Yb4SiSe3 (Pmmm, orthorhombic) / SG4 / density of states within about 0.4 eV of the Fermi level: 0.552 states/eV per atom
InGaWO6 (P-31c, trigonal) / B3PW91 / computed smallest direct gap: 4.612 eV
ScRuSn5 (P4/mmm, tetragonal) / GGA-PBEsol / energy of formation: -0.24 eV/atom
Ag5FCl4 (I4/mmm, tetragonal) / r2SCAN meta-GGA / lattice constant a: 8.997 Å / lattice constant c: 5.266 Å / density: 5.455 g/cm³ / mean distance to the nearest neighbour: 2.536 Å
Pt3ZnPbSb (Cm, monoclinic) / r2SCAN meta-GGA / density: 13.74 g/cm³ / mean distance to the nearest neighbour: 2.658 Å / lattice constant a: 13.93 Å / lattice constant b: 11.04 Å / lattice constant c: 7.169 Å / β of the conventional cell: 120.8 °
LuZr4In (Cmmm, orthorhombic) / DFT-LDA (remark: doubtful: it includes the strain energy of another functional's geometry) / energy of formation: -0.14 eV/atom
Ba2SrWO6 (C2/m, monoclinic) / r2SCAN0 / computed smallest direct gap: 5.514 eV
Al3PAs2 (I-4m2, tetragonal) / PET-OMat-S (machine-learned potential) / lowest optical phonon at the zone centre (negative if imaginary): 89.88 cm⁻¹
Na2Sn2O5 (C2/m, monoclinic) / mBJ / mean electron mass: 0.49 m_e
B6P2AsSb3 (P3m1, trigonal) / r2SCAN0 / computed smallest direct gap: 2.004 eV
Pt5Ni3 (I-4m2, tetragonal) / GGA-PBEsol / net moment: 0.36 μB/atom
ScTa3O9 (Pnma, orthorhombic) / r2SCAN meta-GGA / computed band gap: 3.18 eV
SiGeSb2Se6 (R-3), R-3 order with 0% unlike pairs / DFT-LDA (remark: doubtful: it includes the strain energy of another functional's geometry) / energy relative to the R3 order: 1.917 meV/atom
Pb4SnSe3Te2 (R3m, rhombohedral), under biaxial strain of +1.5% in the (11-20) plane, other dimensions fixed / r2SCAN meta-GGA / mean distance to the nearest neighbour: 3.012 Å
wurtzite indium nitride, applied [11-20]–[1-100] shear of +1.5% / vdW-DF3-opt1 / energy relative to the unstrained cell: 0.556 meV/atom / shear stress: 0.771 GPa
AgAu7CuSn2 (Cm, monoclinic), -0.75% [100] uniaxial strain / HSEsol / computed band gap: 0.00 eV
MgZn5SiO8 (Immm, orthorhombic) / GGA-PBEsol / energy of formation: -1.87 eV/atom
IrRhPb4 (P4/mmm) / PET-OMat-S (machine-learned potential) (remark: without LO-TO splitting) / top optical phonon: 114 cm-1
gallium(III) sulfide (Ga2S3) (I4_1md, tetragonal), ε = +2% along [001], all other strain components zero / r2SCAN meta-GGA / mean electron mass: 0.30 m_e
Fe2CuPdTe8 (C2/m) / HSE06 hybrid DFT / computed band gap: 0.00 eV
Mg3CdBeSeTe4 (Cm, monoclinic) / r2SCAN meta-GGA / energy of formation: -0.85 eV/atom
Fe5Pt3 (I-4m2, tetragonal) / GGA-PBEsol / volume: 12.9 Å³/atom
FeCoPt2Ni2 (P-6m2, hexagonal), at 4 gigapascals / r2SCAN meta-GGA / net moment: 1.22 μB/atom
Mn2Fe4CoNi5 (Pmm2) / GGA-PBEsol / lattice constant a: 2.449 Å / lattice constant b: 3.516 Å / lattice constant c: 14.73 Å / density: 8.978 g/cm³ / mean distance to the nearest neighbour: 2.429 Å